Pd3Mg7 [Im-3m] | TM | atomic volume 19.6 Å³/atom